First-principles data

Formula, System, Functional, Remark, "lg of the uptake rate on TiN(100) relative to that on Si3N4, at 150 °C"
adsorbate-free TiN(100) versus a-Si3N4 with coverages of 4.3 NH2 nm⁻² and 4.3 NH nm⁻², "initial uptake of bis(cyclopentadienyl)ruthenium after the inhibitor trimethoxy(propyl)silane (100 Pa; a layer with a one-molecule gap in each cell wherever it stays), P_prec = 10 Pa", transition-state theory on r2SCAN+rVV10 (no better than guessing on published processes), "this method missed its lab check on sticking probabilities; first steps on ideal surfaces, not a film's selectivity; one patch of a glass that a learned potential made; the slab has a lower form; this approach missed its lab check on selectivity", 24.5